Calculated properties

We ran LDA on ZrSiO4 (space group I41/amd) and found that its calculated largest energy gap near the Fermi level is 4.587 eV and its calculated E$_{gap}$ (HOMO-LUMO) is 4.587 eV. Experimentally, it has a band gap of 6.5 eV (body-centred tetragonal, approximate experimental value).
When tetragonal TiGaAl (space group I4$_{1}$/amd) is calculated with r²SCAN, the cell volume per atom is 16 Å³ per atom.
When Y4Sb3Bi (space group I4/mmm) is calculated with r²SCAN, the density is 6.359 g/cc, the average nearest-neighbor distance is 3.108 Å, the cell length a is 6.239 Å, the c lattice constant is 12.48 Å and the Y–neighbour distance averaged over the 6 closest atoms is 3.119 Å.
When neutral Se$_\text{Te}$ (site 7 of 7) in trigonal Zr$_{3}$TiSeTe$_{7}$ (space group P3m1) (36-atom cell, chemical potentials of the pure elements) is calculated with HSE06+D3(BJ) (remark: doubtful: it includes the strain energy of another functional's geometry), the energy of formation is -0.3 eV.
When monoclinic FeAuSb$_{4}$(001) (space group P2$_{1}$/c) (d$_{slab}$ = 12.9 Å) is calculated with r²SCAN, the workfunction is 4.2 eV.
When a (10-10) thin film of Sr$_{2}$NiCu (~7 Å thick, indexed on the ordered crystal's axes, outermost Cu replaced by Ag) is calculated with r²SCAN (remark: doubtful), the D(E) averaged from about 0.2 eV below to about 0.2 eV above E$_{F}$ is 0.672 states/eV per atom.
When As$_\text{S}$ (next to 1 Hf and 2 Zr) in a sheet of HfZrTaS$_{6}$ (on 1 of 18 sublattice sites) is calculated with PBEsol, the substitutional energy is 2.1 eV.
We ran PBEsol on tetragonal BaAgSF(100) (space group P4/nmm) (d$_{slab}$ = 8.4 Å) and found that its γ$_{surf}$ is 0.6 J/m^2.